DFT results

crystal; space group; functional; ε2^inter(3 eV); ε2^inter(5 eV)
SrMgAl; C2/m; r2SCAN; 8.4; 2.8